Relaxed structures from a DFT study of Zr on Y's site next to interstitial O in Y2O3 (Ia-3)

They can include metastable forms and reference structures, such as a clean host or a free molecule. Learned potentials proposed many of the starting structures, and made any amorphous part.

A periodic cell (O97Y63Zr, charge -2, net moment 1 μB), relaxed in DD-r2SCAN (26.7% exact exchange):
161
Lattice="0 -10.5661 -10.5661 10.5661 0 10.5661 -10.5661 -10.5661 0" pbc="T T T"
O -1.595 -11.827 -9.428
O -4.123 -14.252 -9.309
O -6.583 -17.036 -8.989
Y -8.06 -18.581 -8.015
Y -0.302 -10.502 -8.003
Y -4.967 -15.849 -7.938
Y -2.631 -13.191 -7.927
O -6.563 -14.684 -6.888
O -4.018 -11.712 -6.894
O 1.192 -9.427 -6.786
O -6.629 -19.537 -6.593
O -1.149 -12.162 -6.562
O -4.165 -17.293 -6.525
O -9.006 -17.121 -6.452
O -3.672 -14.537 -6.442
O -1.625 -9.284 -6.448
Y -5.283 -13.208 -5.63
Y -0.019 -7.919 -5.613
Y -2.645 -16.176 -5.283
Y -7.929 -15.528 -5.284
Y -2.627 -10.91 -5.304
Y 2.611 -10.21 -5.275
Y -5.178 -18.621 -5.042
Y -0.003 -13.205 -4.952
O -6.892 -17.129 -4.137
O -1.59 -14.576 -4.126
O 1.604 -11.846 -4.13
O -3.669 -9.3 -4.136
O -1.14 -17.442 -4
O -6.441 -14.248 -4.017
O -4.126 -12.167 -4.027
O 1.145 -8.955 -3.983
O -1.163 -6.875 -4.003
O -3.595 -19.89 -3.936
O -4.001 -17.035 -3.681
O -9.307 -14.686 -3.678
O 1.274 -14.697 -3.676
O -1.264 -11.717 -3.684
O 4.035 -9.427 -3.697
Y -5.621 -15.874 -2.669
Y 2.663 -7.921 -2.658
Y -2.613 -18.478 -2.592
Y -0.33 -15.867 -2.622
Y -7.921 -13.192 -2.62
Y -2.647 -13.218 -2.65
Y 2.647 -13.207 -2.647
Y -4.946 -10.574 -2.644
Y 0.345 -10.564 -2.635
Y 5.646 -10.555 -2.625
Y -2.642 -7.931 -2.642
Y -0.345 -5.276 -2.635
O -1.232 -19.991 -1.562
O 1.291 -17.019 -1.608
O -4.016 -14.699 -1.619
O -6.554 -11.706 -1.582
O 4.013 -11.727 -1.595
O -1.261 -9.41 -1.607
O 1.261 -6.447 -1.597
O -1.155 -14.243 -1.276
O 1.16 -12.171 -1.273
O -4.125 -8.964 -1.299
O 4.127 -6.887 -1.266
O -1.169 -3.69 -1.264
O 3.687 -14.578 -1.164
O -9.41 -12.162 -1.241
O -3.679 -11.846 -1.176
O 6.881 -11.837 -1.161
O 6.439 -8.958 -1.216
O -1.561 -17.117 -1.119
O -6.884 -14.58 -1.148
O 1.599 -9.301 -1.142
O -1.606 -6.559 -1.149
Y 5.29 -13.211 -0.35
Y 0.081 -18.577 -0.282
Y -5.299 -13.174 -0.316
Y -0.021 -7.935 -0.318
Y 2.639 -16.182 0
Y -2.64 -15.523 -0.017
Y 2.643 -10.913 -0.001
Y -2.641 -10.247 -0.017
Y 7.917 -10.21 0.011
Y 2.638 -5.631 -0.005
Y -2.651 -4.966 0.017
Y -7.963 -10.848 0.115
Y 0.005 -13.213 0.334
Y -5.283 -7.942 0.334
Y 5.275 -7.925 0.354
Y 0.008 -2.655 0.354
O -1.587 -11.85 1.134
O 1.116 -17.34 1.247
O 1.617 -14.552 1.154
O -4.132 -14.282 1.245
O 3.67 -9.301 1.155
O -3.705 -6.605 1.182
O 6.865 -6.55 1.157
O 1.616 -4.04 1.169
O 4.133 -12.173 1.267
O -6.389 -12.112 1.326
O -6.73 -9.366 1.295
O -1.209 -8.987 1.289
O 9.298 -8.915 1.266
O 1.149 -6.895 1.273
O -4.083 -9.54 1.482
O -1.264 -14.706 1.572
O 1.274 -11.72 1.595
O 6.519 -9.409 1.62
O 4.007 -6.434 1.604
O -1.271 -4.134 1.604
O 1.263 -1.264 1.656
Y 0.332 -15.832 2.65
Y -2.644 -13.236 2.606
Y 2.636 -13.203 2.648
Y -0.335 -10.565 2.641
Y 4.931 -10.567 2.642
Y 2.643 -7.924 2.643
Y 5.625 -5.285 2.634
Y 2.687 -2.624 2.63
Y 7.9 -7.919 2.651
Y 0.326 -5.298 2.651
Zr -5.499 -10.391 2.834
Y -2.802 -8.085 2.801
O -4.129 -11.888 3.492
O 1.31 -9.418 3.659
O -1.295 -6.471 3.697
O 9.278 -6.425 3.69
O 4.021 -4.125 3.689
O 1.148 -14.224 4.018
O -1.213 -12.166 3.995
O 4.138 -8.958 4.012
O 6.418 -6.872 4.024
O 1.168 -3.684 4.02
O 3.683 -11.831 4.127
O -4.161 -9.421 4.052
O 1.612 -6.543 4.119
O 6.893 -4.039 4.122
O 3.767 -1.165 4.091
O -1.451 -9.323 4.16
Y 0.013 -7.915 4.943
Y 5.29 -2.654 4.908
Y -2.779 -10.806 5.166
Y 2.646 -10.221 5.279
Y 7.919 -5.625 5.289
Y 2.64 -4.934 5.28
Y -0.032 -13.176 5.623
Y 5.291 -7.928 5.626
O 1.607 -11.833 6.436
O 3.699 -6.541 6.417
O 8.958 -4.013 6.44
O 1.175 -8.963 6.53
O 4.124 -3.677 6.544
O 6.42 -1.589 6.506
O -1.271 -11.716 6.881
O 4.032 -9.411 6.862
O 6.552 -6.443 6.891
Y 0.35 -10.569 7.917
Y 2.65 -7.921 7.902
Y 4.942 -5.281 7.92
Y 7.933 -2.612 7.901
O 6.553 -4.132 8.961
O 1.693 -9.31 9.318
O 4.139 -6.884 9.287

A periodic cell (O97Y63Zr, charge +1), relaxed in r2SCAN:
161
Lattice="0 -10.6089 -10.6089 10.6089 0 10.6089 -10.6089 -10.6089 0" pbc="T T T"
O -1.608 -11.881 -9.451
O -4.147 -14.305 -9.334
O -6.577 -17.067 -9.003
Y -7.943 -18.565 -7.956
Y -4.961 -15.911 -7.956
Y -2.654 -13.264 -7.963
Y -0.31 -10.639 -7.952
O -6.582 -14.75 -6.905
O -4.029 -11.749 -6.922
O 1.294 -9.452 -6.917
O -6.449 -19.614 -6.581
O -4.145 -17.513 -6.573
O -1.156 -12.233 -6.582
O -8.991 -17.179 -6.47
O -3.697 -14.63 -6.457
O -1.557 -9.37 -6.412
Y -5.312 -13.263 -5.649
Y 0.034 -7.951 -5.636
Y -2.66 -16.25 -5.301
Y -7.958 -15.563 -5.301
Y -2.65 -10.971 -5.297
Y 2.668 -10.278 -5.315
Y -5.306 -18.562 -4.96
Y 0.015 -13.267 -4.973
O 1.613 -11.89 -4.158
O -3.704 -9.335 -4.168
O -3.684 -19.925 -4.129
O -6.909 -17.177 -4.142
O -1.601 -14.632 -4.136
O -1.173 -17.518 -3.984
O -6.451 -14.304 -4.013
O -4.149 -12.216 -4.032
O 1.166 -9.013 -4.038
O -1.156 -6.911 -4.035
O -4.04 -17.056 -3.688
O 1.279 -14.766 -3.703
O -9.334 -14.749 -3.692
O -1.267 -11.775 -3.7
O 4.031 -9.449 -3.703
Y -0.341 -15.905 -2.666
Y 2.667 -13.268 -2.674
Y -2.658 -13.226 -2.688
Y -4.967 -10.59 -2.656
Y 0.35 -10.609 -2.663
Y 5.646 -10.63 -2.674
Y -2.651 -7.954 -2.666
Y 2.63 -7.954 -2.678
Y -0.351 -5.303 -2.655
Y -2.702 -18.535 -2.619
Y -5.649 -15.92 -2.637
Y -7.961 -13.259 -2.644
O -1.3 -19.999 -1.579
O 1.24 -17.068 -1.589
O -3.948 -14.768 -1.571
O -6.577 -11.762 -1.609
O 4.029 -11.775 -1.615
O -1.27 -9.45 -1.621
O 1.265 -6.461 -1.609
O -9.451 -12.209 -1.268
O 1.151 -12.238 -1.297
O -4.145 -8.992 -1.284
O 6.425 -9.039 -1.283
O 4.102 -6.928 -1.297
O -1.161 -3.695 -1.278
O 3.691 -14.641 -1.17
O -1.217 -14.299 -1.239
O -3.69 -11.873 -1.178
O 6.914 -11.887 -1.158
O 1.616 -9.343 -1.168
O -1.615 -6.581 -1.166
O -1.671 -17.044 -1.087
O -6.881 -14.643 -1.146
Y -5.295 -13.24 -0.358
Y -0.001 -7.957 -0.351
Y -0.026 -18.539 -0.305
Y 5.304 -13.268 -0.345
Zr -2.575 -15.423 -0.068
Y 2.652 -16.254 0.003
Y 2.637 -10.985 -0.012
Y -7.957 -10.946 0
Y -2.648 -10.253 -0.006
Y 7.942 -10.258 0.01
Y 2.641 -5.654 0.005
Y -2.654 -4.963 -0.002
Y 5.14 -8.087 0.266
Y -5.301 -7.951 0.342
Y -0.002 -2.657 0.341
Y 0.031 -13.227 0.352
O 6.566 -6.344 0.499
O 1.606 -14.637 1.164
O -4.017 -14.292 1.177
O -1.595 -11.868 1.154
O 3.621 -9.386 1.185
O -6.904 -9.337 1.159
O -3.697 -6.575 1.163
O 1.608 -4.035 1.153
O 1.16 -17.52 1.286
O -6.435 -12.231 1.268
O 4.142 -12.226 1.277
O -1.159 -8.99 1.272
O 9.442 -9.027 1.31
O 1.152 -6.912 1.278
O -1.267 -14.736 1.493
O 7.66 -6.243 1.479
O 1.27 -11.771 1.61
O -4.025 -9.445 1.604
O 6.54 -9.366 1.598
O 4.025 -6.518 1.609
O -1.275 -4.147 1.609
O 1.293 -1.172 1.609
Y 0.33 -15.926 2.647
Y -2.626 -13.241 2.649
Y -5.636 -10.608 2.646
Y 5.68 -5.311 2.584
Y 2.671 -2.666 2.637
Y 2.648 -13.268 2.661
Y -0.345 -10.591 2.657
Y 4.936 -10.617 2.67
Y 2.629 -7.958 2.677
Y -2.653 -7.948 2.653
Y 0.339 -5.305 2.655
Y 7.989 -8.081 2.781
O 4.074 -4.173 3.647
O -4.012 -11.776 3.68
O 1.257 -9.449 3.724
O -1.277 -6.456 3.718
O 9.344 -6.489 3.715
O 1.139 -14.312 4.026
O -1.15 -12.211 4.031
O 4.128 -9.011 4.039
O 6.432 -6.929 3.985
O 1.184 -3.697 4.023
O -1.615 -9.327 4.147
O 6.929 -4.042 4.088
O 3.713 -1.291 4.137
O 3.688 -11.884 4.153
O 1.595 -6.58 4.158
Y 5.324 -2.668 4.935
Y -0.015 -7.955 4.983
Y -2.648 -10.945 5.309
Y 2.638 -10.264 5.323
Y 7.954 -5.647 5.291
Y 2.669 -4.965 5.288
Y 5.283 -7.952 5.645
Y 0 -13.255 5.658
O 1.602 -11.878 6.486
O 3.68 -6.58 6.471
O 8.991 -4.029 6.451
O 1.143 -8.999 6.601
O 4.156 -3.703 6.556
O 6.469 -1.615 6.56
O -1.28 -11.757 6.925
O 4.017 -9.439 6.925
O 6.574 -6.462 6.888
Y 0.324 -10.594 7.979
Y 2.634 -7.951 7.972
Y 4.958 -5.31 7.953
Y 7.953 -2.656 7.957
O 6.575 -4.151 8.998
O 4.133 -6.911 9.336
O 1.577 -9.317 9.485

A periodic cell (O97Y63Zr, charge -1), relaxed in r2SCAN:
161
Lattice="0 -10.6089 -10.6089 10.6089 0 10.6089 -10.6089 -10.6089 0" pbc="T T T"
O -1.599 -11.893 -9.453
O -4.149 -14.306 -9.342
O -6.572 -17.072 -9
Y -7.953 -18.562 -7.953
Y -4.958 -15.909 -7.961
Y -2.658 -13.253 -7.964
Y -0.336 -10.612 -7.957
O -6.573 -14.76 -6.899
O -4.029 -11.759 -6.931
O 1.284 -9.451 -6.919
O -6.462 -19.608 -6.58
O -4.15 -17.527 -6.607
O -1.159 -12.225 -6.589
O -3.693 -14.625 -6.483
O -8.954 -17.199 -6.422
O -1.577 -9.347 -6.439
Y -5.302 -13.273 -5.627
Y 0.009 -7.956 -5.644
Y -2.654 -16.233 -5.32
Y -7.909 -15.574 -5.256
Y -2.655 -10.946 -5.319
Y 2.65 -10.27 -5.308
Y -5.312 -18.549 -4.968
Y 0.005 -13.257 -4.97
O -1.596 -14.62 -4.165
O -3.724 -19.886 -4.122
O -4.146 -12.174 -4.051
O 1.616 -11.887 -4.145
O -3.697 -9.326 -4.146
O -1.222 -17.497 -4.005
O -6.848 -17.139 -4.004
O -6.402 -14.356 -3.986
O 1.137 -9.022 -4.038
O -1.16 -6.918 -4.02
O -4.134 -16.94 -3.827
O -9.327 -14.763 -3.686
O 1.281 -14.752 -3.705
O -1.266 -11.747 -3.725
O 4.006 -9.44 -3.706
Y -7.919 -13.302 -2.669
Y -2.651 -13.229 -2.683
Y -4.96 -10.601 -2.658
Y 5.633 -10.619 -2.661
Y -2.657 -7.957 -2.651
Y 2.6 -7.963 -2.662
Y -0.359 -5.303 -2.65
Y -0.334 -15.915 -2.649
Y 2.647 -13.265 -2.647
Y 0.337 -10.622 -2.649
Y -2.811 -18.406 -2.491
Zr -5.52 -16.086 -2.453
O -4.151 -14.585 -1.804
O -1.3 -20.027 -1.593
O 1.317 -17.067 -1.619
O -6.581 -11.786 -1.617
O 4.017 -11.777 -1.609
O -1.284 -9.455 -1.607
O 1.214 -6.473 -1.605
O -1.221 -14.31 -1.29
O -9.44 -12.235 -1.279
O 1.142 -12.236 -1.277
O -4.151 -8.996 -1.273
O 3.971 -6.922 -1.294
O -1.165 -3.695 -1.275
O -4.171 -17.061 -1.24
O -6.835 -14.751 -1.206
O 3.694 -14.644 -1.158
O -3.693 -11.855 -1.162
O 6.921 -11.928 -1.159
O 1.581 -9.345 -1.159
O 6.425 -9.158 -1.248
O -1.629 -6.581 -1.155
O -1.454 -17.166 -1.12
Y -5.3 -13.246 -0.378
Y 0.015 -18.577 -0.331
Y 5.301 -13.263 -0.348
Y -0.019 -7.963 -0.343
Y -2.789 -15.67 -0.117
Y 2.654 -16.259 0.004
Y -7.958 -10.962 -0.008
Y 2.652 -10.946 0.009
Y -2.656 -10.262 0.004
Y 7.953 -10.281 -0.003
Y 2.616 -5.667 -0.001
Y -2.657 -4.956 -0.002
Y -0.035 -13.295 0.341
Y -5.303 -7.955 0.347
Y 5.418 -7.827 0.255
Y 0 -2.653 0.34
O 3.69 -9.322 1.145
O 1.612 -4.024 1.147
O 1.609 -14.642 1.161
O -4.165 -14.317 1.228
O -1.614 -11.884 1.157
O -6.915 -9.336 1.155
O -3.693 -6.577 1.154
O 1.173 -17.52 1.293
O -6.466 -12.216 1.265
O 4.145 -12.216 1.273
O -1.163 -9.006 1.279
O 9.463 -9.013 1.292
O 1.149 -6.916 1.279
O 6.996 -6.55 1.35
O -1.276 -14.764 1.617
O 1.266 -11.778 1.612
O -4.033 -9.448 1.61
O 6.59 -9.42 1.606
O 4.044 -6.44 1.588
O -1.273 -4.15 1.607
O 1.279 -1.161 1.605
Y -2.648 -13.285 2.625
Y -5.65 -10.61 2.649
Y 4.964 -10.58 2.625
Y 2.673 -7.961 2.633
Y 2.661 -2.657 2.645
Y 0.339 -15.905 2.658
Y 2.653 -13.262 2.659
Y -0.345 -10.614 2.657
Y -2.653 -7.954 2.653
Y 7.967 -7.97 2.688
Y 0.344 -5.308 2.657
Y 5.666 -5.311 2.671
O -4.029 -11.761 3.695
O 1.269 -9.443 3.7
O -1.272 -6.463 3.692
O 9.359 -6.466 3.733
O 4.03 -4.138 3.705
O 1.177 -14.311 4.048
O -1.166 -12.217 4.034
O 4.145 -8.996 4.032
O 1.163 -3.693 4.021
O -1.611 -9.328 4.149
O 6.468 -6.915 4.083
O 6.917 -4.027 4.145
O 3.696 -1.273 4.139
O 3.7 -11.884 4.15
O 1.603 -6.578 4.154
Y -0.021 -7.948 4.987
Y 5.311 -2.648 4.954
Y -2.66 -10.925 5.318
Y 2.649 -10.266 5.301
Y 7.96 -5.652 5.313
Y 2.655 -4.958 5.303
Y 0.005 -13.26 5.649
Y 5.301 -7.954 5.659
O 1.621 -11.894 6.473
O 3.694 -6.577 6.466
O 9.005 -4.028 6.46
O 1.152 -9.001 6.585
O 4.152 -3.69 6.581
O 6.471 -1.604 6.568
O -1.276 -11.765 6.913
O 4.025 -9.454 6.914
O 6.579 -6.46 6.93
Y 0.325 -10.6 7.966
Y 2.654 -7.958 7.96
Y 4.956 -5.305 7.959
Y 7.952 -2.654 7.952
O 6.576 -4.154 8.994
O 4.155 -6.918 9.337
O 1.618 -9.348 9.442

A periodic cell (O97Y63Zr, charge -2, net moment 1 μB), relaxed in r2SCAN:
161
Lattice="0 -10.6089 -10.6089 10.6089 0 10.6089 -10.6089 -10.6089 0" pbc="T T T"
O -1.602 -11.877 -9.468
O -4.141 -14.31 -9.345
O -6.611 -17.103 -9.027
Y -8.093 -18.655 -8.048
Y -4.989 -15.913 -7.971
Y -2.642 -13.245 -7.958
Y -0.306 -10.545 -8.033
O -6.592 -14.746 -6.915
O -4.033 -11.758 -6.922
O 1.198 -9.467 -6.816
O -6.654 -19.613 -6.617
O -4.184 -17.361 -6.553
O -1.152 -12.213 -6.59
O -9.043 -17.192 -6.475
O -3.686 -14.593 -6.465
O -1.632 -9.32 -6.472
Y -5.305 -13.262 -5.652
Y -0.019 -7.951 -5.635
Y -2.656 -16.24 -5.305
Y -7.962 -15.592 -5.305
Y -2.638 -10.953 -5.325
Y 2.621 -10.252 -5.296
Y -5.198 -18.695 -5.059
Y -0.003 -13.258 -4.973
O -6.92 -17.201 -4.156
O -3.683 -9.336 -4.155
O -1.596 -14.633 -4.145
O 1.611 -11.895 -4.149
O -3.609 -19.97 -3.953
O -1.143 -17.512 -4.014
O -6.465 -14.307 -4.032
O -4.144 -12.216 -4.041
O 1.149 -8.991 -3.998
O -1.166 -6.902 -4.017
O -4.017 -17.104 -3.697
O 1.281 -14.758 -3.69
O -9.342 -14.747 -3.693
O -1.271 -11.762 -3.698
O 4.05 -9.466 -3.711
Y -5.643 -15.938 -2.68
Y -2.658 -13.271 -2.66
Y 2.658 -13.26 -2.658
Y -4.967 -10.617 -2.655
Y -2.653 -7.963 -2.653
Y 2.674 -7.953 -2.669
Y -2.624 -18.552 -2.602
Y -0.331 -15.931 -2.633
Y -7.953 -13.246 -2.632
Y 0.346 -10.607 -2.646
Y 5.669 -10.598 -2.635
Y -0.345 -5.298 -2.646
O -1.239 -20.073 -1.569
O 1.298 -17.086 -1.615
O -4.03 -14.762 -1.627
O -6.583 -11.751 -1.591
O 4.028 -11.772 -1.602
O -1.268 -9.45 -1.614
O 1.268 -6.471 -1.604
O -1.157 -14.3 -1.283
O 1.163 -12.22 -1.28
O -4.144 -9 -1.307
O 4.146 -6.916 -1.274
O -1.172 -3.705 -1.271
O -6.912 -14.638 -1.152
O 3.701 -14.635 -1.167
O -9.45 -12.213 -1.249
O -3.695 -11.896 -1.178
O 6.91 -11.887 -1.165
O 6.464 -8.994 -1.223
O -1.612 -6.588 -1.151
O -1.567 -17.188 -1.12
O 1.605 -9.337 -1.145
Y 5.312 -13.264 -0.351
Y 0.081 -18.65 -0.286
Y -5.322 -13.229 -0.317
Y -0.02 -7.968 -0.319
Y 2.65 -16.247 -0.001
Y -2.651 -15.586 -0.018
Y 2.654 -10.957 -0.001
Y -2.651 -10.289 -0.017
Y 7.95 -10.252 0.011
Y 2.648 -5.652 -0.005
Y -2.662 -4.987 0.017
Y -7.993 -10.896 0.114
Y 0.005 -13.266 0.335
Y -5.304 -7.973 0.334
Y 5.297 -7.957 0.355
Y 0.007 -2.665 0.354
O -1.593 -11.9 1.137
O 1.624 -14.61 1.156
O 3.685 -9.336 1.158
O -3.719 -6.634 1.185
O 6.894 -6.578 1.16
O 1.621 -4.053 1.171
O 1.118 -17.411 1.254
O -4.151 -14.339 1.252
O -6.418 -12.168 1.328
O 4.152 -12.222 1.274
O -6.759 -9.404 1.298
O -1.212 -9.023 1.297
O 9.342 -8.952 1.272
O 1.151 -6.922 1.281
O -4.097 -9.578 1.487
O -1.27 -14.768 1.578
O 1.282 -11.765 1.601
O 6.549 -9.449 1.627
O 4.021 -6.458 1.61
O -1.279 -4.153 1.611
O 1.268 -1.263 1.661
Y -2.654 -13.291 2.617
Y 5.647 -5.306 2.644
Y 2.697 -2.634 2.639
Y 0.333 -15.896 2.661
Y 2.647 -13.257 2.658
Y -0.335 -10.608 2.652
Y 4.952 -10.61 2.653
Y 2.654 -7.956 2.654
Y 7.932 -7.952 2.661
Y 0.326 -5.319 2.662
Zr -5.522 -10.43 2.848
Y -2.812 -8.117 2.813
O -4.143 -11.935 3.507
O 1.318 -9.459 3.674
O -1.302 -6.496 3.711
O 9.313 -6.45 3.705
O 4.035 -4.143 3.704
O 1.15 -14.28 4.032
O -1.216 -12.215 4.011
O 4.156 -8.994 4.026
O 6.442 -6.9 4.038
O 1.17 -3.7 4.034
O 3.698 -11.88 4.146
O -4.173 -9.455 4.069
O 1.619 -6.571 4.138
O 6.921 -4.053 4.141
O 3.78 -1.173 4.109
O -1.455 -9.359 4.18
Y 5.311 -2.665 4.928
Y 0.014 -7.947 4.966
Y -2.789 -10.852 5.187
Y 2.657 -10.263 5.301
Y 7.952 -5.647 5.31
Y 2.65 -4.954 5.302
Y -0.032 -13.229 5.645
Y 5.313 -7.96 5.648
O 3.713 -6.57 6.441
O 1.613 -11.883 6.461
O 8.994 -4.027 6.464
O 6.445 -1.595 6.534
O 1.177 -9 6.56
O 4.143 -3.692 6.573
O -1.278 -11.761 6.909
O 4.047 -9.451 6.891
O 6.58 -6.467 6.919
Y 0.35 -10.613 7.95
Y 2.661 -7.953 7.935
Y 7.965 -2.623 7.933
Y 4.963 -5.303 7.952
O 6.581 -4.151 8.998
O 4.158 -6.912 9.322
O 1.699 -9.346 9.363
